{"formula": "PbHg3Se2Te2", "sg": "Cm", "xc": "PET-OMat-S (machine-learned potential)", "bulk modulus [GPa]": 26}
{"formula": "Li2CaOSe", "sg": "P4/mmm", "xc": "DFT (LDA)", "calculated band gap [eV]": 2.41}
{"formula": "K2SCl4", "sg": "I4/mmm", "xc": "SevenNet-l3i5 (machine-learned potential)", "formation energy [eV per atom]": -1.20}
{"formula": "Zr2S2SeTe", "sg": "P3m1", "xc": "r2SCAN+rVV10", "remark": "without LO-TO splitting", "highest zone-center phonon [cm⁻¹]": 319}
{"formula": "LiPdP", "sg": "F-43m", "xc": "rMS-RPBEl", "calculated band gap [eV]": 0.00}
{"formula": "BaAuGe2", "sg": "R-3m", "xc": "PET-OMat-S (machine-learned potential)", "shear modulus (Hill average) [GPa]": 23.10, "Young's modulus (Hill average) [GPa]": 59.80, "elastic constant C11 [GPa]": 90.74, "elastic constant C12 [GPa]": 33.59, "elastic constant C13 [GPa]": 31.81, "elastic constant C33 [GPa]": 66.05}
{"formula": "Al4N2PSb", "sg": "Pm", "case": "+0.5% uniaxial strain along [001]", "xc": "BLYP", "calculated band gap [eV]": 0.00}
{"formula": "sodium lutetium sulfide", "sg": "R-3m", "xc": "DFT-HSE06", "calculated band gap [eV]": 3.23}
{"formula": "Mo2RhAl", "sg": "P4/mmm", "xc": "SCAN", "density of states within about 0.2 eV of the Fermi level [states/eV per atom]": 0.599, "mean Fermi velocity [10⁵ m/s]": 3.731}
{"formula": "RbBrF2", "sg": "P63/mmc", "case": "+2% biaxial strain in the (0001) plane", "xc": "AM05", "volume [Å³ per atom]": 28.5}
{"formula": "ordered LiSr0.5Ca0.5Sb", "sg": "P-3m1", "xc": "WC", "calculated smallest direct gap [eV]": 1.029}
{"formula": "muriate of potash", "sg": "P63/mmc", "xc": "DFT-r2SCAN", "calculated smallest direct gap [eV]": 5.355, "lab value": "KCl (rocksalt, Fm-3m): band gap 8.4 eV"}
{"formula": "CaInAlF6", "sg": "P312", "xc": "DFT-r2SCAN", "formation energy [eV per atom]": -3.47}
{"formula": "TaRh", "sg": "P4/mmm", "xc": "HSE12", "bulk modulus [GPa]": 268}
{"formula": "ordered Mg0.5Cd0.5PbN2", "sg": "I-4", "xc": "DFT-HSE06", "formation energy [eV per atom]": 0.45}
{"formula": "MgSn2S3", "sg": "I4/mmm", "xc": "DFT-HSE06", "density [g/cm³]": 4.235, "mean distance to the nearest neighbour [Å]": 2.571, "lattice constant a [Å]": 4.011, "lattice constant c [Å]": 17.45, "mean distance from the Mg site to its 6 nearest neighbours [Å]": 2.713}
{"formula": "AlGa7N8", "sg": "P3m1", "xc": "DFT-HSE06", "calculated band gap [eV]": 3.48}
{"formula": "Ag3B", "sg": "P6322", "xc": "SCAN", "formation energy [eV per atom]": 0.51}
{"formula": "delafossite CuAlO2", "sg": "R-3m", "xc": "DFT-PBEsol", "lowest optical phonon at the zone centre (negative if imaginary) [cm⁻¹]": 154.2}
{"formula": "Hf4GaPbAs6", "sg": "I-42m", "xc": "DFT-PBEsol", "elastic constant C33 [GPa]": 209.2, "elastic constant C44 [GPa]": 28.81, "Poisson's ratio (Hill average)": 0.307, "longitudinal speed of sound in a polycrystal [km/s]": 4.172, "transverse speed of sound in a polycrystal [km/s]": 2.200, "elastic Debye temperature [K]": 273.6}
{"formula": "Rb3BAs2", "sg": "C2/c", "case": "+5.4% shear strain between [001] and [010]", "xc": "DFT-r2SCAN", "static dielectric constant": 8.4}
{"formula": "ordered MgS0.25Se0.5Te0.25", "sg": "C2/m", "xc": "DFT (LDA)", "remark": "doubtful: it includes the strain energy of another functional's geometry", "formation energy [eV per atom]": -1.21}
{"formula": "Y2Mn2Ga", "sg": "Cmmm", "xc": "DFT-PBEsol", "remark": "without LO-TO splitting", "highest zone-center phonon [cm⁻¹]": 337}
{"formula": "Ti3ZnAlIn", "sg": "I4/mmm", "xc": "DFT (LDA)", "remark": "doubtful: it includes the strain energy of another functional's geometry", "energy of mixing from Ti3ZnAl2 and Ti3ZnIn2 in the P4/mmm structure [meV/atom]": 7.911}